1. Ba2Sb2Zn [Ibam, #72]: r²SCAN+rVV10 elastic constant (C44) 12.1 GPa, elastic constant (C55) 18.5 GPa, elastic constant (C66) 15.8 GPa
2. MnO3Rb3 [P2_1/c, #14]: r²SCAN+U elastic constant (C44) 17.3 GPa, elastic constant (C55) 22.1 GPa, elastic constant (C66) 15.2 GPa, elastic constant (C15) 3.1 GPa, elastic constant (C25) -6.8 GPa, elastic constant (C35) 9.2 GPa
3. AgBiF6Zn [P-31c, #163]: DFT (r2SCAN) elastic constant (C11) 99.4 GPa, elastic constant (C12) 77.2 GPa, elastic constant (C13) 37.2 GPa, elastic constant (C33) 34.2 GPa, elastic constant (C44) 11.2 GPa, elastic constant (C15) 2.6 GPa
4. AgNi2Y2 [Cmmm, #65]: DFT (r2SCAN) elastic constant (C44) 21.1 GPa, elastic constant (C55) 41.4 GPa, elastic constant (C66) 18.1 GPa